First-principles data

Y4Ga3Te [Cmcm] by r²SCAN -> incompressibility 69 GPa
Ir2NbGa [P4/nmm] by r²SCAN -> total magnetic moment per atom 0.00 μ_B/atom